Calculated properties

When pyrite-type magnesium ditelluride (No. 205) (temperature: 600, bands: hse06, carriers: electrons, doping: 19) is calculated with r2SCAN's bands fitted to HSE06's (with spin-orbit coupling), the band-gap energy of the bands employed, from HSE06 with spin-orbit coupling (SOC) is 1.73 eV.

When wulfenite (lead molybdate) (temperature: 900, bands: hse06, carriers: electrons, doping: 19) is calculated with r2SCAN's bands fitted to HSE06's (with spin-orbit coupling), the band-gap energy of the bands employed, from HSE06 with spin-orbit coupling (SOC) is 3.59 eV.

When SnGeTe2 (R3m) (temperature: 600, bands: hse06, carriers: electrons, doping: 19) is calculated with r2SCAN's bands fitted to HSE06's (with spin-orbit coupling), the band-gap energy of the bands employed, from HSE06 with spin-orbit coupling (SOC) is 0.40 eV.

When cubic TiRuTe (No. 216) (temperature: 300, bands: hse06, carriers: holes, doping: 19) is calculated with r2SCAN's bands fitted to HSE06's (with spin-orbit coupling), the band-gap energy of the bands employed, from HSE06 with spin-orbit coupling (SOC) is 1.60 eV.

When tetragonal MgHg2CdTe4 (No. 121) is calculated with r2SCAN's bands fitted to HSE06's (with spin-orbit coupling), the band-gap energy of the bands employed, from HSE06 with spin-orbit coupling (SOC) is 0.85 eV.